Computed values

the gas-phase reaction NbBr2 → NbBr + Br; r2SCAN-D4//PBE0-D3(BJ) (remark: not checked against measurements); bond dissociation enthalpy at 298 K: 421.8 kJ/mol
gas-phase reaction TaCl2(NH2)3 → TaCl2(NH2)2 + NH2; r2SCAN-D4//PBE0-D3(BJ) (remark: not checked against measurements); bond dissociation enthalpy at 298 K: 346.2 kJ/mol
gas-phase reaction La(OMe)3 → La(OMe)2 + OMe; ωB97M(2)//PBE0-D3(BJ) (remark: not checked against measurements); bond dissociation enthalpy at 298 K: 440.1 kJ/mol
gas-phase reaction IrCl2 → IrCl + Cl; CCSD(T)//PBE0-D3(BJ) (remark: not checked against measurements; spin-orbit coupling is treated only roughly); bond dissociation enthalpy at 298 K: 389.5 kJ/mol
the gas-phase reaction WCl3(NH2)3 → WCl3(NH2)2 + NH2; CCSD(T)//PBE0-D3(BJ) (remark: not checked against measurements); bond dissociation enthalpy at 298 K: 220.2 kJ/mol
gas-phase reaction BCl3(OH2) → BCl3 + H2O; ωB97M(2)//PBE0-D3(BJ) (remark: this method missed its lab check); bond dissociation enthalpy at 298 K: 22.9 kJ/mol
gas-phase reaction TiF(OH)3 → TiF(OH)2 + OH; ωB97M-V//PBE0-D3(BJ) (remark: not checked against measurements); bond dissociation enthalpy at 298 K: 427.2 kJ/mol; Gibbs free energy of reaction at 298 K and 1 bar: 378 kJ/mol; Gibbs free energy of reaction at 500 K and 1 bar: 346 kJ/mol; Gibbs free energy of reaction at 700 K and 1 bar: 315 kJ/mol
gas-phase reaction B(NH2)(NMe2)2 → B(NMe2)2 + NH2; r2SCAN-D4//PBE0-D3(BJ) (remark: not checked against measurements); bond dissociation enthalpy at 298 K: 482.7 kJ/mol